Computed values

TiPd6Au2 in Fmmm by DFT-r2SCAN → N(E<sub>F</sub>) 0.43 per eV per atom
Y4RuZn3 in Pmmm by DFT-r2SCAN → N(E<sub>F</sub>) 0.73 per eV per atom
NiNbTe<sub>2</sub> in P2<sub>1</sub>/c by r2SCAN+rVV10 → N(E<sub>F</sub>) 0.44 per eV per atom
PtSr<sub>2</sub>Si<sub>3</sub> in Fmmm by DFT-r2SCAN → N(E<sub>F</sub>) 0.35 per eV per atom
Pt<sub>4</sub>MnLa<sub>2</sub>Si<sub>3</sub> in P-4m2 by DFT-r2SCAN → N(E<sub>F</sub>) 0.44 per eV per atom
Al<sub>5</sub>Au<sub>3</sub>Y<sub>2</sub> in Ibam by DFT-r2SCAN → N(E<sub>F</sub>) 0.36 per eV per atom
Ta<sub>2</sub>TiP in Cmcm by DFT-r2SCAN → N(E<sub>F</sub>) 0.48 per eV per atom
Au<sub>5</sub>AgCu<sub>4</sub> in P4/mmm by DFT-r2SCAN → N(E<sub>F</sub>) 0.28 per eV per atom